Calculated properties

With DFT (PBE), we obtain for Cr2FeC in Pnma, no. 62 a volume per atom of 9.5 Å³/atom.

Calculations on La5Cr3Tc3O18 in P1, no. 1 with DFT (r2SCAN) yield a volume per atom of 12.4 Å³/atom.

Calculations on CaBiO2Br in P2_1/m, no. 11 with r²SCAN+rVV10 yield a volume per atom of 20.7 Å³/atom.

With r²SCAN+rVV10, we obtain for NaSc2I6 in P312, no. 149 a volume per atom of 36.7 Å³/atom.